* Ta2TiGe (space group Cmcm): r2SCAN meta-GGA bulk modulus 180 GPa